First-principles data

Calculations on O on P's site in BeCdGe2P4 (I-4) with r2SCAN with HSE06 band edges yield a trap level Et − Ev (+/0) of 0.22 eV, a trap depth Ec − Et (+/0) of 1.50 eV, a trap level Et − Ev (0/−) of 0.65 eV and a trap depth Ec − Et (0/−) of 1.06 eV.

With DFT-HSE06, we obtain for V on Mg's site in MgGa2SiN4 (I-42m) a trap level Et − Ev (2+/+) of 1.07 eV, a trap depth Ec − Et (2+/+) of 3.12 eV, a trap level Et − Ev (+/0) of 3.19 eV and a trap depth Ec − Et (+/0) of 1.00 eV.

Calculations on Na on Pr's site in NaPr(SeO4)2 (P-1) with DFT-HSE06 (remark: further charges may be stable; 4f levels left out) yield a trap level Et − Ev (−/2−) of 1.50 eV and a trap depth Ec − Et (−/2−) of 4.28 eV.

Calculations on O vacancy in CaMgP2O7 (P-1) (site 2i at 0.37 0.1 0.66) with DFT-HSE06 (remark: further charges may be stable) yield a trap level Et − Ev (2+/0) of 2.87 eV and a trap depth Ec − Et (2+/0) of 4.35 eV.